According to r²SCAN, antipolar orthorhombic (Pbca) Hf0.5Zr0.5O2 with Si on 3.12% of the cation sites (stress-free, one quasi-random Zr16Hf15SiO64 cell) (remark: not checked against measurements) has a pseudocubic lattice parameter, shortest axis of 5.015 angstrom, an intermediate-length cell edge in the pseudocubic setting of 5.080 angstrom and a max(apc, bpc, cpc) of 5.232 angstrom. At the ωB97M-V/C-PCM//B3LYP-D4 level, Si-O bond breaking by F⁻(aq) in SiO2 modeled as a Si(OH)F2-OSiH3 cluster (associative attack at 1 molar etchant, with 6 more water molecules included explicitly) (remark: this method missed its lab check) shows a free energy of the pre-reaction complex with respect to the isolated reactants at 25 °C of 6.4 kJ mol⁻¹, a relative Gibbs energy of intermediate 1 (adduct, 25 °C, separated reactants = 0) of -18.7 kJ mol⁻¹, a Gibbs free energy change ΔG on going from the separated reactants to the second TS (Si–O bond formation) at 25 °C of 7.6 kJ mol⁻¹, a Gibbs free energy of the second intermediate (adduct) relative to the separated reactants at 25 °C of -0.6 kJ mol⁻¹, a ΔG(INT3, adduct) vs. separated reactants at 25 °C of 37.7 kJ mol⁻¹ and a ΔG(INT4) vs. separated reactants (adduct, 25 °C) of 16.0 kJ mol⁻¹. According to PBEsol + Landauer transport, the (50-52) twin boundary in WC-type MoP (remark: the same calculation in r2SCAN missed its lab check on pure metals' clean boundaries; a lower structure may exist; may depend on the cell's size) has a RA product of 2.71 fΩ m², a R̄ of 63.6 % and a Landauer conductance per unit area of 0.2342 ×10¹⁵ S/m². At the r2SCAN on r2SCAN+rVV10 geometries level, intact adsorbed SiH(NMe2)3 on bare AlN(10-10) (coverage 1.08 per nm²) (remark: at best metastable, as a reacted form is lower) shows a ΔE_vac relative to the adsorbate-free surface of -2.12 eV.